Computed values

r2SCAN+rVV10//rev-vdW-DF2 run on CH on W(110) (remark: the same calculation in rev-vdW-DF2 missed its lab check) finished: formation energy (against CH4(g) and H2(g)) = -0.22 eV
rev-vdW-DF2 run on HCOO on Ru(0001) (remark: this method missed its lab check) finished: formation energy (against H2O(g), CH4(g) and H2(g)) = 0.67 eV
HSE06 (relaxed in HSE06) run on F_i defect in amorphous Ga-Zn oxide, cation ratio Ga:Zn = 1:5, fluoride site at q = -1, F–Zn bond lengths 1.93 and 1.99 Å, Fermi level at the CBM, referenced to ½F2 (remark: a learned potential made the glass; not checked against measurements; one site in one model) finished: formation energy (charge -1) = -3.44 eV
DFT-r2SCAN run on N occupying the oxygen site in amorphous 1:3:2 In-Ga-Zn oxide, O site, original bond lengths Ga–O 1.79 Å, Zn–O 1.94 and 2.10 Å, In–O 2.41 Å, EF at the CBM, referenced to ½N2 and ½O2 (remark: a learned potential made the glass; not checked against measurements, and a related check on crystals missed; one site in one model; includes a lasting rearrangement of the glass) finished: formation energy (charge +1) = 5.48 eV